[r2SCAN] Hf24Ta24N24Cl (space group Fmm2), spin-paired calculation: mean atomic volume = 14.1 Å^3/atom